Calculated properties

## Al1 I6 Sb1 (space group C2/m)
HSE results
computed min. direct gap: 2.75 eV